Calculated properties

cubic Ga12 Pt1 Tb4 in Im-3m, #229, (1 1 0)-oriented surface, 2 Ga termination above Tb2PtGa2
functional: DFT (r2SCAN)
work function: 4.33 eV

cubic In2O3, carbon-magnesium pair (C_O–Mg_In)
functional: hybrid DFT (HSE06)
remark: C_O–Mg_In(+3) has rearranged away from the named sites
net spin moment at charge +3: 0 μ_B

ZnSn2O5 in Cmcm, N on O's site, site 4c at 0 0.78 0.25
functional: r2SCAN with HSE06 band edges
(1+/0) charge transition level above the VBM: 0.30 eV
(1+/0) charge transition level below the CBM: 2.44 eV
(0/1-) charge transition level above the VBM: 1.21 eV
(0/1-) charge transition level below the CBM: 1.53 eV

rhombohedral Ag1 O3 Ta1 in R-3c, #167, silver-on-tantalum antisite defect
functional: r2SCAN with HSE06 band edges
remark: further charges may be stable
(3-/4-) charge transition level above the VBM: 2.07 eV
(3-/4-) charge transition level below the CBM: 1.31 eV

9R-BaMnO3, (10-11)-oriented surface, BaO termination above Ba, from the bulk band edges
functional: r2SCAN+U
EA: 1.59 eV

tetragonal N3 Y1 Zr2 in I4/mmm, #139, (1 0 1)-oriented surface, a half-occupied layer of Y termination above N
functional: DFT (r2SCAN)
γ_surf: 2.30 J/m^2

half-Heusler LiAlGe, nitrogen-on-germanium substitution
functional: r2SCAN with HSE06 band edges
number of unpaired electrons in the +1 charge state: 0.00
number of unpaired electrons in the 0 charge state: 1

tetragonal La1 O1 Sb1 Zn1 in P4/nmm, #129, antimony vacancy defect, under the most favorable growth conditions for the defect
functional: r2SCAN with HSE06 band edges
formation energy at the VBM for charge state +1: 0.95 eV
formation energy at the VBM for charge state -1: 1.89 eV
formation energy at the VBM for charge state -2: 2.64 eV
formation energy at the VBM for charge state -3: 3.52 eV